Simulation summary

DFT-LDA gives PtNi6 [R-3, no. 148] a calculated band gap of 0.00 eV.